Calculated properties

Ga2Mg3O6 [R3m]; PBEsol; static k value 11.5
Nb4AsP3 [C2]; PET-OMat-S (machine-learned potential); bulk modulus B 178 GPa